DFT results

We ran r²SCAN+U on triclinic LaTi₄(PO₄)₆ (P1) and found that its mean Bader basin volume (La) is 19.7 Å³, its mean Bader basin volume (Ti) is 7.1 Å³, its mean Bader basin volume (P) is 2.7 Å³ and its mean Bader basin volume (O) is 15.5 Å³.
We ran r²SCAN+rVV10 on rhombohedral PbLa₂Br₂ (R3̄m) and found that its mean Bader basin volume (Pb) is 45.4 Å³, its mean Bader basin volume (La) is 24.9 Å³ and its mean Bader basin volume (Br) is 41.6 Å³.
We ran r²SCAN+rVV10 on C15H19ClN2OS (P-1) and found that its mean Bader basin volume (C) is 8.9 Å³, its mean Bader basin volume (H) is 6.3 Å³, its mean Bader basin volume (O) is 18.8 Å³, its mean Bader basin volume (N) is 11.7 Å³, its mean Bader basin volume (S) is 30.4 Å³ and its mean Bader basin volume (Cl) is 31.9 Å³.
We ran r²SCAN+rVV10 on CsBCl3 (Pnnm) and found that its mean Bader basin volume (Cs) is 35.6 Å³, its mean Bader basin volume (B) is 4.5 Å³ and its mean Bader basin volume (Cl) is 30.5 Å³.
We ran r2SCAN meta-GGA on Ir3Cu (C2/m) and found that its mean Bader basin volume (Ir) is 14.9 Å³ and its mean Bader basin volume (Cu) is 9.9 Å³.
We ran r2SCAN meta-GGA on tetragonal ZrTi₂Al (P4/mmm) and found that its mean Bader basin volume (Zr) is 19.2 Å³, its mean Bader basin volume (Ti) is 15.2 Å³ and its mean Bader basin volume (Al) is 23.4 Å³.
We ran r²SCAN+U on Zn2MnSbO6 (P1) and found that its mean Bader basin volume (Zn) is 9.3 Å³, its mean Bader basin volume (Mn) is 8.1 Å³, its mean Bader basin volume (Sb) is 8.9 Å³ and its mean Bader basin volume (O) is 11.9 Å³.
We ran r2SCAN meta-GGA on MnRhSi (Ima2) and found that its mean Bader basin volume (Mn) is 10.9 Å³, its mean Bader basin volume (Rh) is 17.4 Å³ and its mean Bader basin volume (Si) is 12.9 Å³.
We ran r2SCAN meta-GGA on monoclinic ZnZr₆N₃ (P2₁/m) and found that its mean Bader basin volume (Zn) is 24.4 Å³, its mean Bader basin volume (Zr) is 16.4 Å³ and its mean Bader basin volume (N) is 12.4 Å³.
We ran r²SCAN+rVV10 on orthorhombic lead monoxide (Cmcm) and found that its mean Bader basin volume (Pb) is 24.5 Å³ and its mean Bader basin volume (O) is 13.7 Å³.
We ran r2SCAN meta-GGA on cubic Ni₃CdN (Pm3̄m) and found that its mean Bader basin volume (Ni) is 10.7 Å³, its mean Bader basin volume (Cd) is 15.5 Å³ and its mean Bader basin volume (N) is 8.1 Å³.
When monoclinic YSbSe₃ (P2₁/m) is calculated with r²SCAN+rVV10, the mean Bader basin volume (Y) is 15.4 Å³, the mean Bader basin volume (Sb) is 23.1 Å³ and the mean Bader basin volume (Se) is 34.4 Å³.
We ran r2SCAN meta-GGA on NiRhGaAl (Pmmm) and found that its mean Bader basin volume (Ni) is 13.9 Å³, its mean Bader basin volume (Rh) is 19.4 Å³, its mean Bader basin volume (Ga) is 12.0 Å³ and its mean Bader basin volume (Al) is 5.6 Å³.
When orthorhombic Y₅Fe₂Te₂ (Cmcm) is calculated with r²SCAN+rVV10, the mean Bader basin volume (Y) is 19.6 Å³, the mean Bader basin volume (Fe) is 25.6 Å³ and the mean Bader basin volume (Te) is 39.5 Å³.
We ran r2SCAN meta-GGA on LaAgSi2 (Cmcm) and found that its mean Bader basin volume (La) is 22.1 Å³, its mean Bader basin volume (Ag) is 19.3 Å³ and its mean Bader basin volume (Si) is 20.2 Å³.
When hexagonal AlRhO₃ (P6₃/mmc) is calculated with r2SCAN meta-GGA, the mean Bader basin volume (Al) is 3.4 Å³, the mean Bader basin volume (Rh) is 11.6 Å³ and the mean Bader basin volume (O) is 11.5 Å³.
When orthorhombic Ca₆Ag₂Ga (Fmmm) is calculated with r2SCAN meta-GGA, the mean Bader basin volume (Ca) is 19.7 Å³, the mean Bader basin volume (Ag) is 54.0 Å³ and the mean Bader basin volume (Ga) is 49.8 Å³.
We ran r2SCAN meta-GGA on tetragonal Mg₂Au₃ (I4/mmm) and found that its mean Bader basin volume (Mg) is 5.6 Å³ and its mean Bader basin volume (Au) is 25.4 Å³.
We ran r2SCAN meta-GGA on MgCoIrGa (F-43m) and found that its mean Bader basin volume (Mg) is 4.8 Å³, its mean Bader basin volume (Co) is 13.8 Å³, its mean Bader basin volume (Ir) is 23.5 Å³ and its mean Bader basin volume (Ga) is 12.2 Å³.
When CsEuBi (P4/nmm) is calculated with r²SCAN+rVV10, the mean Bader basin volume (Cs) is 46.1 Å³, the mean Bader basin volume (Eu) is 26.7 Å³ and the mean Bader basin volume (Bi) is 66.9 Å³.
When cubic Mo₃Zn₃N (Fd3̄m) is calculated with r2SCAN meta-GGA, the mean Bader basin volume (Mo) is 14.6 Å³, the mean Bader basin volume (Zn) is 12.1 Å³ and the mean Bader basin volume (N) is 8.8 Å³.
We ran r²SCAN+rVV10 on monoclinic K₃SiTe₃ (C2/m) and found that its mean Bader basin volume (K) is 23.7 Å³, its mean Bader basin volume (Si) is 16.5 Å³ and its mean Bader basin volume (Te) is 55.8 Å³.
We ran r2SCAN meta-GGA on Mg2AuIn2 (I4/mmm) and found that its mean Bader basin volume (Mg) is 6.9 Å³, its mean Bader basin volume (Au) is 33.6 Å³ and its mean Bader basin volume (In) is 30.3 Å³.
We ran r2SCAN meta-GGA on hexagonal ZrNi₂Zn (P6₃/mmc) and found that its mean Bader basin volume (Zr) is 13.7 Å³, its mean Bader basin volume (Ni) is 14.8 Å³ and its mean Bader basin volume (Zn) is 13.8 Å³.